Task: estimate the DFT (r2SCAN) result for Ba2SrTlO (P4/mmm).
Answer: B0 36 GPa

Q: What does DFT-PBEsol give for orthorhombic CaCuBi (Pnma)?
A: The B0 is 55 GPa.

Task: estimate the DFT (r2SCAN) result for orthorhombic Mo2IrCu2Pt3 (Pmm2).
Answer: B0 261 GPa

Q: What does PET-MAD-S 1.6 (machine-learned potential) give for orthorhombic Nb11W (Immm)?
A: The B0 is 113 GPa.

Q: What does PET-OMat-S (machine-learned potential) give for tetragonal InAl4As4Sb (I-4m2) (keeping the GaAl4As4Sb lattice)?
A: The B0 is 72 GPa.

Task: estimate the DFT (r2SCAN) result for cubic SbIr7 (Fm-3m).
Answer: B0 328 GPa

Q: What does PET-OMAD-S (machine-learned potential) give for trigonal Hf3Zr2VN6 (P3m1)?
A: The B0 is 250 GPa.

Q: What does PET-OMat-S (machine-learned potential) give for Y4Ni2ZnGa (R-3m)?
A: The B0 is 71 GPa.